Relaxed structures from a DFT study of Al on Si's site next to Mg on Si's site in SiC (P63mc)

They can include metastable forms and reference structures, such as a clean host or a free molecule. Learned potentials proposed many of the starting structures, and made any amorphous part.

A periodic cell (AlC200MgSi198, net moment 3 μB), relaxed in HSE06:
400
Lattice="15.3638 0 0 -7.6819 13.3055 0 0 0 20.1123" pbc="T T T"
Si 6.146 5.323 -0.002
C 0.001 0 1.882
C 3.076 0.002 1.878
C 6.146 0.001 1.882
C 9.215 0.002 1.878
C 12.29 0 1.882
C -1.536 2.664 1.881
C 1.538 2.663 1.882
C 4.61 2.663 1.884
C 7.681 2.663 1.884
C 10.753 2.663 1.882
C -3.076 5.327 1.876
C 0.004 5.327 1.876
C 3.074 5.324 1.884
C 6.146 5.323 1.885
C 9.217 5.324 1.884
C -4.61 7.985 1.881
C -1.536 7.986 1.879
C 1.538 7.985 1.881
C 4.609 7.984 1.885
C 7.682 7.984 1.885
C -6.145 10.642 1.879
C -3.073 10.645 1.881
C 0 10.645 1.881
C 3.073 10.642 1.879
C 6.146 10.644 1.884
Si 0.002 1.777 2.505
Si 3.074 1.775 2.509
Si 6.146 1.775 2.512
Si 9.217 1.775 2.509
Si 12.289 1.777 2.505
Si -1.536 4.446 2.493
Si 1.537 4.437 2.51
Si 4.609 4.436 2.513
Si 7.682 4.436 2.513
Si 10.754 4.438 2.51
Si -3.073 7.101 2.506
Si 0 7.101 2.506
Si 3.073 7.097 2.512
Si 6.146 7.097 2.514
Si 9.218 7.097 2.512
Si -4.608 9.758 2.509
Si -1.536 9.759 2.509
Si 1.535 9.758 2.509
Si 4.609 9.757 2.512
Si 7.682 9.757 2.512
Si -6.139 12.416 2.497
Si -3.072 12.419 2.509
Si -0.001 12.419 2.509
Si 3.067 12.416 2.497
Si 6.146 12.417 2.506
C 0 1.777 4.4
C 3.074 1.774 4.401
C 6.145 1.775 4.404
C 9.217 1.774 4.401
C 12.291 1.777 4.4
C 1.536 4.438 4.402
C 4.609 4.436 4.405
C 7.682 4.436 4.405
C 10.755 4.438 4.402
C -1.536 4.462 4.377
C -3.074 7.106 4.396
C 0.001 7.106 4.396
C 3.073 7.098 4.405
C 6.146 7.098 4.406
C 9.218 7.098 4.405
C -4.607 9.759 4.4
C -1.536 9.761 4.401
C 1.534 9.759 4.4
C 4.609 9.759 4.405
C 7.682 9.759 4.405
C -6.13 12.412 4.384
C -3.07 12.419 4.401
C -0.003 12.419 4.401
C 3.057 12.412 4.384
C 6.146 12.418 4.4
Si 3.078 0.001 5.021
Si 6.146 0.002 5.024
Si 9.213 0.001 5.021
Si -1.536 2.685 4.987
Si 1.541 2.663 5.023
Si 4.61 2.662 5.026
Si 7.681 2.662 5.026
Si 10.75 2.663 5.023
Si -3.076 5.335 5.015
Si 0.003 5.335 5.015
Si 3.073 5.324 5.027
Si 6.145 5.323 5.028
Si 9.218 5.324 5.027
Si -4.609 7.987 5.023
Si -1.536 7.988 5.023
Si 1.537 7.987 5.023
Si 4.609 7.983 5.027
Si 7.682 7.983 5.027
Si -6.142 10.642 5.022
Si -3.072 10.646 5.024
Si -0.001 10.646 5.024
Si 3.069 10.642 5.022
Si 6.146 10.644 5.028
Si -7.671 13.3 4.995
Si 4.598 13.3 4.995
C -1.537 2.915 6.832
C -7.509 13.205 6.842
C 4.436 13.205 6.842
C 1.547 2.663 6.905
C 4.613 2.663 6.912
C 7.678 2.663 6.912
C 10.744 2.663 6.905
C 3.075 5.325 6.914
C 6.145 5.323 6.913
C 9.216 5.325 6.914
C -3.082 5.361 6.895
C 0.01 5.361 6.895
C -4.608 7.99 6.908
C -1.536 7.992 6.909
C 1.535 7.99 6.908
C 4.609 7.982 6.914
C 7.682 7.982 6.914
C -6.13 10.628 6.908
C -3.07 10.646 6.911
C -0.002 10.646 6.911
C 3.057 10.628 6.908
C 6.146 10.64 6.917
C -4.587 13.302 6.908
C -1.536 13.304 6.91
C 1.514 13.302 6.908
Si 4.619 0.893 7.546
Si 7.672 0.893 7.546
Si 3.081 3.552 7.547
Si 6.145 3.551 7.545
Si 9.209 3.552 7.547
Si -1.536 6.22 7.541
Si 1.547 6.223 7.547
Si 4.611 6.208 7.545
Si 7.68 6.208 7.545
Si 10.744 6.223 7.547
Si -3.072 8.873 7.543
Si -0.001 8.873 7.543
Si 3.071 8.861 7.546
Si 6.146 8.863 7.546
Si 9.22 8.861 7.546
Si -4.604 11.529 7.545
Si -1.536 11.532 7.543
Si 1.531 11.529 7.545
Si 1.567 0.898 7.554
Si 10.724 0.899 7.554
Mg 13.827 0.932 7.571
Si 0.046 3.595 7.556
Si 12.244 3.595 7.556
Si 4.599 11.501 7.554
Si 7.692 11.501 7.554
C 1.542 0.886 9.439
C 4.613 0.887 9.436
C 7.678 0.887 9.436
C 10.749 0.886 9.44
C 3.092 3.547 9.437
C 6.146 3.548 9.435
C 9.199 3.547 9.437
C 0.088 3.603 9.399
C 12.204 3.603 9.399
C -1.536 6.211 9.431
C 1.547 6.229 9.435
C 4.611 6.21 9.435
C 7.68 6.21 9.435
C 10.744 6.229 9.435
C -3.073 8.872 9.434
C 0 8.872 9.434
C 3.072 8.868 9.435
C 6.146 8.867 9.436
C 9.219 8.868 9.435
C -4.607 11.531 9.435
C -1.536 11.532 9.434
C 1.534 11.531 9.435
C 4.596 11.508 9.439
C 7.695 11.508 9.439
C 13.827 0.797 9.661
Si 0.014 5.328 10.049
Si 12.277 5.328 10.049
Si 3.078 0 10.06
Si 6.146 -0.001 10.059
Si 9.213 0 10.06
Al -1.536 2.72 10.051
Si 1.543 2.675 10.053
Si 4.615 2.663 10.059
Si 7.676 2.663 10.059
Si 10.748 2.675 10.054
Si 3.074 5.323 10.056
Si 6.146 5.322 10.057
Si 9.217 5.323 10.056
Si -4.611 7.988 10.059
Si -1.536 7.981 10.055
Si 1.538 7.988 10.059
Si 4.609 7.981 10.058
Si 7.682 7.981 10.058
Si -6.136 10.634 10.061
Si -3.071 10.643 10.057
Si -0.002 10.644 10.057
Si 3.063 10.634 10.061
Si 6.146 10.638 10.062
Si -7.649 13.27 10.088
Si 4.576 13.27 10.088
C 6.146 -0.001 11.944
C 1.537 2.659 11.943
C 4.611 2.659 11.944
C 7.68 2.659 11.944
C 10.754 2.659 11.943
C -3.073 5.322 11.941
C 0 5.322 11.941
C 3.073 5.321 11.942
C 6.146 5.321 11.943
C 9.219 5.321 11.942
C -4.608 7.983 11.944
C -1.536 7.982 11.941
C 1.535 7.983 11.944
C 4.609 7.982 11.943
C 7.682 7.982 11.943
C -6.141 10.64 11.947
C -3.072 10.643 11.943
C -0.001 10.643 11.943
C 3.068 10.64 11.947
C 6.146 10.642 11.946
C -4.606 13.303 11.946
C 1.533 13.303 11.946
C 13.827 2.654 12.038
C -7.668 13.294 11.974
C 4.595 13.294 11.974
Si -0.003 1.776 12.585
Si 3.071 1.775 12.572
Si 6.146 1.773 12.573
Si 9.22 1.775 12.572
Si 12.295 1.776 12.585
Si -1.536 4.429 12.58
Si 1.533 4.433 12.57
Si 4.608 4.434 12.571
Si 7.683 4.434 12.571
Si 10.758 4.433 12.57
Si -3.072 7.091 12.57
Si -0.001 7.091 12.57
Si 3.071 7.094 12.571
Si 6.146 7.095 12.571
Si 9.22 7.094 12.571
Si -4.606 9.753 12.574
Si -1.536 9.754 12.571
Si 1.533 9.753 12.574
Si 4.607 9.755 12.573
Si 7.684 9.755 12.573
Si -6.134 12.41 12.586
Si -3.071 12.417 12.573
Si -0.002 12.417 12.573
Si 3.061 12.41 12.586
Si 6.146 12.415 12.581
C 0.009 1.767 14.48
C 3.075 1.772 14.464
C 6.146 1.773 14.464
C 9.217 1.772 14.464
C 12.282 1.767 14.48
C -1.536 4.443 14.476
C 1.536 4.434 14.464
C 4.609 4.434 14.463
C 7.682 4.434 14.463
C 10.755 4.434 14.464
C -3.073 7.096 14.463
C 0 7.096 14.463
C 3.073 7.095 14.463
C 6.146 7.095 14.463
C 9.219 7.095 14.463
C -4.608 9.755 14.465
C -1.536 9.756 14.463
C 1.535 9.755 14.465
C 4.609 9.756 14.465
C 7.683 9.756 14.465
C -6.14 12.413 14.473
C -3.072 12.417 14.464
C -0.001 12.417 14.464
C 3.067 12.413 14.473
C 6.146 12.417 14.471
Si 3.076 0 15.087
Si 6.146 -0.001 15.084
Si 9.215 -0.001 15.087
Si -1.536 2.66 15.08
Si 1.538 2.659 15.088
Si 4.609 2.66 15.083
Si 7.682 2.66 15.083
Si 10.753 2.659 15.088
Si -3.073 5.323 15.086
Si 0 5.323 15.086
Si 3.072 5.32 15.083
Si 6.146 5.321 15.083
Si 9.219 5.32 15.083
Si -4.608 7.981 15.083
Si -1.536 7.981 15.082
Si 1.535 7.981 15.083
Si 4.609 7.981 15.083
Si 7.682 7.981 15.083
Si -6.144 10.641 15.087
Si -3.072 10.643 15.084
Si -0.001 10.643 15.084
Si 3.071 10.641 15.087
Si 6.146 10.643 15.086
Si -7.678 13.303 15.09
Si 4.606 13.303 15.09
C 3.074 0 16.972
C 6.146 0 16.97
C 9.217 0 16.972
C -1.536 2.66 16.971
C 1.539 2.662 16.974
C 4.61 2.661 16.97
C 7.681 2.661 16.97
C 10.752 2.662 16.974
C 0.002 5.323 16.972
C 3.074 5.322 16.969
C 6.146 5.322 16.969
C 9.217 5.322 16.969
C 12.289 5.323 16.972
C -4.609 7.982 16.969
C -1.536 7.983 16.969
C 1.537 7.982 16.969
C 4.609 7.982 16.969
C 7.682 7.982 16.969
C -6.145 10.642 16.972
C -3.072 10.644 16.969
C 0 10.644 16.969
C 3.073 10.642 16.972
C 6.146 10.642 16.972
C -7.681 13.302 16.975
C 4.608 13.302 16.975
Si 1.537 0.887 17.598
Si 4.61 0.888 17.597
Si 7.681 0.888 17.597
Si 10.754 0.887 17.598
Si 13.827 0.887 17.597
Si 0 3.548 17.596
Si 3.074 3.549 17.599
Si 6.146 3.548 17.597
Si 9.217 3.549 17.599
Si 12.291 3.548 17.596
Si -1.536 6.209 17.596
Si 1.538 6.209 17.597
Si 4.609 6.208 17.597
Si 7.682 6.208 17.597
Si 10.753 6.209 17.597
Si -3.073 8.869 17.596
Si 0 8.869 17.596
Si 3.073 8.868 17.597
Si 6.146 8.869 17.598
Si 9.218 8.868 17.597
Si -4.609 11.531 17.597
Si -1.536 11.531 17.597
Si 1.536 11.531 17.597
Si 4.609 11.53 17.599
Si 7.682 11.53 17.599
C 1.537 0.888 19.49
C 4.61 0.889 19.488
C 7.681 0.889 19.488
C 10.754 0.888 19.49
C 13.827 0.887 19.49
C 0.001 3.549 19.489
C 3.074 3.549 19.49
C 6.146 3.549 19.49
C 9.217 3.549 19.49
C 12.29 3.549 19.489
C -1.536 6.21 19.488
C 1.539 6.21 19.488
C 4.61 6.209 19.49
C 7.681 6.209 19.49
C 10.752 6.21 19.488
C -3.073 8.871 19.488
C 0.001 8.871 19.488
C 3.074 8.869 19.488
C 6.146 8.869 19.49
C 9.217 8.869 19.488
C -4.609 11.531 19.489
C -1.536 11.532 19.488
C 1.536 11.531 19.489
C 4.609 11.53 19.491
C 7.682 11.53 19.491
Si 0 0 20.107
Si 3.074 0.001 20.106
Si 6.146 0.001 20.108
Si 9.217 0.001 20.106
Si 12.291 0 20.107
Si -1.536 2.662 20.106
Si 1.537 2.662 20.108
Si 4.61 2.662 20.11
Si 7.681 2.662 20.11
Si 10.754 2.662 20.108
Si -3.075 5.324 20.104
Si 0.002 5.324 20.104
Si 3.074 5.323 20.11
Si 9.217 5.323 20.11
Si -4.61 7.984 20.108
Si -1.536 7.984 20.106
Si 1.537 7.984 20.108
Si 4.609 7.983 20.11
Si 7.682 7.983 20.11
Si -6.146 10.643 20.106
Si -3.073 10.645 20.108
Si 0 10.645 20.108
Si 3.073 10.643 20.106
Si 6.146 10.643 20.109

A periodic cell (AlC200MgSi198, charge -1, net moment 2 μB), relaxed in HSE06:
400
Lattice="15.3638 0 0 -7.6819 13.3055 0 0 0 20.1123" pbc="T T T"
Si 0 -0.001 0.001
Si 12.291 -0.001 0.001
Si -1.536 2.66 -0.002
Si 1.537 2.661 -0.001
Si 4.61 2.662 -0.001
Si 7.681 2.662 -0.001
Si 10.754 2.661 -0.001
Si 3.074 5.323 -0.001
Si 6.146 5.323 0
Si 9.217 5.323 -0.001
Si 4.609 7.984 0
Si 7.682 7.984 0
Si 6.146 10.645 0.002
C 0.001 -0.001 1.884
C 3.076 0.001 1.878
C 6.145 0.001 1.881
C 9.215 0.001 1.878
C 12.29 -0.001 1.884
C -1.536 2.662 1.883
C 1.538 2.662 1.883
C 4.61 2.662 1.884
C 7.681 2.662 1.884
C 10.754 2.662 1.883
C 0.003 5.325 1.877
C 3.074 5.324 1.884
C 6.146 5.324 1.885
C 9.217 5.324 1.884
C 12.288 5.325 1.877
C -4.61 7.984 1.881
C -1.536 7.985 1.879
C 1.538 7.984 1.881
C 4.609 7.985 1.885
C 7.682 7.985 1.885
C -6.145 10.642 1.879
C -3.072 10.645 1.881
C 0 10.645 1.881
C 3.072 10.642 1.879
C 6.146 10.647 1.887
Si 0.002 1.772 2.515
Si 3.074 1.773 2.513
Si 6.146 1.774 2.514
Si 9.217 1.773 2.513
Si 12.289 1.772 2.515
Si -1.536 4.442 2.496
Si 1.538 4.436 2.512
Si 4.61 4.436 2.515
Si 7.682 4.436 2.515
Si 10.753 4.436 2.512
Si -3.073 7.1 2.508
Si 0.001 7.1 2.508
Si 3.073 7.098 2.514
Si 6.146 7.098 2.516
Si 9.218 7.098 2.514
Si -4.609 9.758 2.511
Si -1.536 9.759 2.511
Si 1.536 9.758 2.511
Si 4.609 9.76 2.517
Si 7.682 9.76 2.517
Si -6.14 12.416 2.508
Si -3.072 12.419 2.512
Si -0.001 12.419 2.511
Si 3.067 12.416 2.507
Si 6.146 12.421 2.524
C 0.002 1.775 4.405
C 3.076 1.773 4.402
C 6.145 1.774 4.404
C 9.215 1.773 4.402
C 12.289 1.775 4.405
C 1.538 4.438 4.402
C 4.61 4.436 4.406
C 7.681 4.436 4.406
C 10.753 4.438 4.402
C -1.536 4.46 4.379
C -3.074 7.104 4.396
C 0.001 7.104 4.396
C 3.074 7.098 4.405
C 6.146 7.099 4.406
C 9.217 7.098 4.405
C -4.607 9.757 4.4
C -1.536 9.758 4.401
C 1.534 9.757 4.4
C 4.609 9.761 4.407
C 7.682 9.761 4.407
C -6.131 12.413 4.383
C -3.069 12.418 4.4
C -0.004 12.418 4.4
C 3.058 12.413 4.383
C 6.145 12.425 4.413
Si 6.145 -0.001 5.027
Si -1.536 2.678 4.989
Si 1.539 2.66 5.027
Si 4.61 2.661 5.028
Si 7.681 2.661 5.028
Si 10.752 2.66 5.027
Si -3.076 5.332 5.017
Si 0.003 5.332 5.017
Si 3.073 5.324 5.029
Si 6.146 5.324 5.028
Si 9.218 5.324 5.029
Si -4.609 7.987 5.024
Si -1.536 7.986 5.023
Si 1.537 7.987 5.024
Si 4.609 7.988 5.029
Si 7.682 7.988 5.029
Si -6.141 10.647 5.027
Si -3.072 10.645 5.025
Si -0.001 10.645 5.025
Si 3.068 10.647 5.027
Si 6.145 10.654 5.036
Si -7.663 13.298 5.042
Si -4.605 13.303 5.028
Si 1.532 13.303 5.028
Si 4.59 13.298 5.042
C -1.536 2.931 6.832
C 3.111 0.001 6.912
C 6.146 0 6.912
C 9.18 0.001 6.912
C 1.553 2.659 6.906
C 4.615 2.663 6.912
C 7.676 2.663 6.912
C 10.738 2.659 6.906
C 3.077 5.325 6.914
C 6.146 5.325 6.914
C 9.214 5.325 6.914
C -3.084 5.357 6.896
C 0.011 5.357 6.896
C -4.608 7.987 6.909
C -1.536 7.988 6.909
C 1.535 7.987 6.909
C 4.61 7.986 6.915
C 7.681 7.986 6.915
C -6.13 10.625 6.911
C -3.069 10.643 6.91
C -0.004 10.643 6.91
C 3.057 10.625 6.911
C 6.145 10.654 6.919
C -7.531 13.242 6.87
C 4.458 13.242 6.87
Si 1.561 0.87 7.534
Si 4.621 0.887 7.542
Si 7.67 0.887 7.542
Si 10.73 0.87 7.534
Si 3.081 3.547 7.545
Si 9.21 3.547 7.545
Si 6.146 3.551 7.543
Si -1.536 6.215 7.54
Si 1.547 6.222 7.545
Si 4.612 6.213 7.543
Si 7.679 6.213 7.543
Si 10.744 6.222 7.545
Si -3.072 8.872 7.54
Si 0 8.872 7.54
Si 3.07 8.869 7.542
Si 6.146 8.881 7.542
Si 9.221 8.869 7.542
Si -4.604 11.533 7.538
Si -1.536 11.532 7.54
Si 1.531 11.533 7.538
Si 4.588 11.541 7.535
Si 7.702 11.541 7.535
Mg 13.827 0.902 7.554
Si 0.053 3.587 7.554
Si 12.238 3.587 7.554
C 1.548 0.885 9.436
C 4.615 0.888 9.436
C 7.676 0.888 9.436
C 10.744 0.885 9.436
C 3.094 3.547 9.436
C 6.146 3.55 9.435
C 9.197 3.547 9.436
C 0.09 3.602 9.399
C 12.201 3.602 9.399
C -1.536 6.209 9.43
C 1.548 6.229 9.435
C 4.612 6.212 9.435
C 7.68 6.212 9.435
C 10.743 6.229 9.435
C -3.072 8.871 9.433
C -0.001 8.871 9.433
C 3.072 8.869 9.435
C 6.146 8.87 9.435
C 9.219 8.869 9.434
C -4.605 11.53 9.434
C -1.536 11.531 9.434
C 1.532 11.53 9.434
C 4.594 11.512 9.435
C 7.697 11.512 9.435
C 13.828 0.799 9.677
Al -1.536 2.72 10.046
Si 1.545 2.669 10.047
Si 10.746 2.669 10.047
Si 0.016 5.325 10.046
Si 12.276 5.325 10.046
Si 3.078 0.001 10.055
Si 6.146 -0.001 10.056
Si 9.214 0.001 10.055
Si 4.616 2.661 10.056
Si 7.675 2.661 10.056
Si 3.075 5.322 10.053
Si 6.146 5.323 10.054
Si 9.216 5.322 10.053
Si -4.612 7.989 10.056
Si -1.536 7.98 10.052
Si 1.539 7.989 10.056
Si 4.609 7.985 10.054
Si 7.682 7.985 10.054
Si -6.139 10.638 10.054
Si -3.071 10.644 10.054
Si -0.001 10.644 10.054
Si 3.066 10.638 10.054
Si 6.146 10.646 10.05
Si -7.646 13.272 10.079
Si 4.574 13.272 10.079
C 1.537 2.659 11.942
C 4.611 2.659 11.944
C 7.68 2.659 11.944
C 10.754 2.659 11.942
C -3.073 5.321 11.94
C 0 5.321 11.94
C 3.073 5.321 11.942
C 6.146 5.322 11.942
C 9.218 5.321 11.942
C -4.608 7.983 11.943
C -1.536 7.981 11.941
C 1.535 7.983 11.943
C 4.609 7.983 11.942
C 7.682 7.983 11.942
C -6.14 10.64 11.945
C -3.071 10.642 11.943
C -0.001 10.642 11.943
C 3.068 10.64 11.945
C 6.146 10.644 11.942
C -4.604 13.302 11.945
C -1.536 13.303 11.944
C 1.532 13.302 11.945
C 13.828 2.656 12.037
C -7.666 13.295 11.973
C 4.594 13.295 11.973
Si -0.004 1.775 12.582
Si 3.071 1.774 12.569
Si 6.146 1.773 12.571
Si 9.22 1.774 12.569
Si 12.295 1.775 12.581
Si -1.536 4.427 12.579
Si 1.534 4.431 12.567
Si 4.609 4.434 12.569
Si 7.683 4.434 12.569
Si 10.757 4.431 12.567
Si -3.072 7.091 12.568
Si 0 7.091 12.568
Si 3.072 7.095 12.568
Si 6.146 7.096 12.568
Si 9.219 7.095 12.568
Si -4.607 9.754 12.571
Si -1.536 9.754 12.569
Si 1.534 9.754 12.571
Si 4.608 9.758 12.569
Si 7.683 9.758 12.569
Si -6.135 12.412 12.583
Si -3.071 12.417 12.571
Si -0.002 12.417 12.571
Si 3.062 12.412 12.583
Si 6.146 12.418 12.575
C 0.009 1.768 14.479
C 3.075 1.772 14.464
C 6.146 1.773 14.464
C 9.216 1.772 14.464
C 12.282 1.768 14.479
C -1.536 4.444 14.476
C 1.536 4.433 14.464
C 4.609 4.434 14.462
C 7.682 4.434 14.462
C 10.755 4.433 14.464
C -3.073 7.096 14.462
C 0 7.096 14.462
C 3.073 7.095 14.462
C 6.146 7.096 14.462
C 9.218 7.095 14.462
C -4.608 9.755 14.464
C -1.536 9.755 14.462
C 1.535 9.755 14.464
C 4.609 9.757 14.463
C 7.682 9.757 14.463
C -6.139 12.413 14.473
C -3.071 12.416 14.464
C -0.001 12.416 14.464
C 3.067 12.413 14.473
C 6.146 12.417 14.47
Si 3.075 -0.001 15.086
Si 9.216 -0.001 15.086
Si -1.536 2.659 15.079
Si 1.538 2.659 15.087
Si 4.609 2.66 15.082
Si 7.682 2.66 15.082
Si 10.753 2.659 15.087
Si -3.073 5.322 15.085
Si 0 5.322 15.085
Si 3.072 5.32 15.081
Si 6.146 5.321 15.082
Si 9.219 5.32 15.081
Si -4.608 7.981 15.082
Si -1.536 7.981 15.081
Si 1.536 7.981 15.082
Si 4.609 7.982 15.082
Si 7.682 7.982 15.082
Si -6.144 10.641 15.086
Si -3.072 10.643 15.083
Si -0.001 10.643 15.083
Si 3.071 10.641 15.086
Si 6.146 10.644 15.084
Si -7.679 13.303 15.089
Si -1.536 13.304 15.083
Si 4.606 13.303 15.089
C 3.074 0 16.972
C 6.146 0 16.969
C 9.217 0 16.972
C -1.536 2.66 16.971
C 1.539 2.661 16.974
C 4.61 2.661 16.97
C 7.681 2.661 16.97
C 10.752 2.661 16.974
C 0.002 5.322 16.972
C 3.074 5.322 16.969
C 6.146 5.322 16.969
C 9.217 5.322 16.969
C 12.289 5.322 16.972
C -4.61 7.982 16.969
C -1.536 7.982 16.968
C 1.537 7.982 16.969
C 4.61 7.982 16.969
C 7.681 7.982 16.969
C -6.146 10.642 16.972
C -3.072 10.643 16.969
C 0 10.643 16.969
C 3.073 10.642 16.972
C 6.146 10.642 16.971
C -7.681 13.302 16.975
C 4.608 13.302 16.975
Si 1.536 0.887 17.6
Si 4.61 0.888 17.598
Si 7.681 0.888 17.598
Si 10.755 0.887 17.6
Si 13.827 0.886 17.599
Si 0 3.547 17.598
Si 3.074 3.548 17.599
Si 6.146 3.548 17.598
Si 9.218 3.548 17.599
Si 12.291 3.547 17.598
Si -1.536 6.208 17.596
Si 1.538 6.209 17.597
Si 4.609 6.209 17.597
Si 7.682 6.209 17.597
Si 10.753 6.209 17.597
Si -3.073 8.869 17.596
Si 0 8.869 17.596
Si 3.073 8.868 17.598
Si 6.146 8.87 17.599
Si 9.218 8.868 17.598
Si -4.609 11.531 17.598
Si -1.536 11.531 17.597
Si 1.536 11.531 17.598
Si 4.609 11.53 17.601
Si 7.682 11.53 17.601
C 1.537 0.887 19.49
C 4.61 0.888 19.488
C 7.681 0.888 19.488
C 10.754 0.887 19.49
C 13.827 0.886 19.49
C 0 3.548 19.49
C 3.074 3.549 19.491
C 6.146 3.549 19.489
C 9.217 3.549 19.491
C 12.291 3.548 19.49
C -1.536 6.209 19.488
C 1.538 6.21 19.488
C 4.61 6.21 19.49
C 7.681 6.21 19.49
C 10.753 6.21 19.488
C -3.073 8.87 19.487
C 0.001 8.87 19.487
C 3.073 8.869 19.488
C 6.146 8.87 19.491
C 9.218 8.869 19.488
C -4.609 11.531 19.488
C -1.536 11.532 19.488
C 1.536 11.531 19.488
C 4.609 11.53 19.491
C 7.682 11.53 19.491
Si 3.074 0.001 20.109
Si 6.146 0.001 20.11
Si 9.217 0.001 20.109
Si 0.002 5.323 20.106
Si 12.289 5.323 20.106
Si -4.61 7.983 20.109
Si -1.536 7.984 20.108
Si 1.537 7.983 20.109
Si -6.146 10.643 20.11
Si -3.073 10.644 20.109
Si 0 10.644 20.109
Si 3.073 10.643 20.11
